formula & symmetry & system & measured & theory & result \\
\hline
half-Heusler HfPtGe & F-43m, no. 216 & - & - & DFT-PBEsol & density ρ 12.99 g/cm³; average nearest-neighbor distance ⟨d_NN⟩ 2.646 Å; average distance between Hf and its 4 nearest neighbours 2.646 Å \\
Ni2GeSi(0 0 1) surface & P21, no. 4 & 9.1 Å slab & - & DFT-PBE & D(E) averaged from about 0.2 eV below to about 0.2 eV above E_F 0.304 states/eV per atom \\
LiInTe2 & P3m1, no. 156 & - & LiInTe2 (tetragonal, I-42d): density = 4.87 g/cm³ & DFT-PBEsol & lattice parameter a 4.506 Å; unit-cell parameter c 7.278 Å; density ρ 4.891 g/cm³; average nearest-neighbor distance ⟨d_NN⟩ 2.711 Å; minimum atomic pair distance r_min 2.638 Å \\
KRb2Au3Sb2 & R-3m, no. 166 & - & - & DFT-PBE & V/N 35 Å³ per atom \\
Pt4Se5Te3 & P3m1 & Bi substituting for Se (site 3 of 5), 6.67% Bi & - & DFT (LDA) & D(E) averaged from about 0.4 eV below to about 0.4 eV above E_F 0.323 states/eV per atom \\
HfZrBr8 & P2 & neutral Br vacancy (site 2 of 4), 30-atom cell & - & vdW-DF2 & net spin magnetisation per cell 1 μ_B; largest single-site spin moment (m_max) 0.532 μ_B \\
HgZnSeTe(11-20) surface & R3m, no. 160 & 8.6 Å slab & - & HSEsol & EA 4.2 eV \\
CdHgZn2S4 & P3m1, no. 156 & Mn dopant on a Zn site (MnZn) (site 2 of 2), on 1 of 8 sublattice sites & - & MACE-MPA-0 (machine-learned potential) & ΔE_sub 0.3 eV \\
In6AsSb5 & Cm & - & - & PET-OMat-S (machine-learned potential) & Voigt–Reuss–Hill shear modulus 18.25 GPa; VRH Young's modulus 47.49 GPa; highest Gamma-point phonon wavenumber of the calculated cell 186.1 cm-1; ν_VRH 0.301; empirical-model Hv 2.756 GPa; aggregate compressional wave velocity V_P 3.454 km s⁻¹ \\
ScInN2 & R-3m, no. 166 & neutral Sc vacancy (VSc), cell size N_atoms = 28 & - & RPBE & computed maximum bandgap in the neighbourhood of the Fermi energy 2.369 eV; computed occupied-unoccupied gap 0.000 eV \\
Sr5Sb2PO12 & P-1 & - & - & SevenNet-0 (machine-learned potential) & incompressibility 108 GPa \\
HfTiSi2(1 0 0) surface & Pmn21, no. 31 & 5.6 Å slab & - & AM05 & D(E) averaged from about 0.2 eV below to about 0.2 eV above E_F 0.526 states/eV per atom \\